Computed values

B2 PdAl (No. 221), niobium replacing aluminum, 1 in 16 by DFT (LDA) (remark: doubtful: it includes the strain energy of another functional's geometry) => substitution energy 2.41 eV
MgPtPdAu (No. 47), lead replacing magnesium, 1 in 8 by PET-OMAD-S (machine-learned potential) => substitution energy 1.41 eV
BaMgSnAs2 (No. 9), calcium replacing barium, 1 in 6 by DFT-r2SCAN (remark: doubtful: it includes the strain energy of another functional's geometry) => substitution energy 0.73 eV
Hf3TiO8 (No. 6), lanthanum replacing hafnium (site 3 of 3), 1 in 12 by DFT-PBEsol (remark: doubtful: two programs disagree under PBEsol) => substitution energy 3.33 eV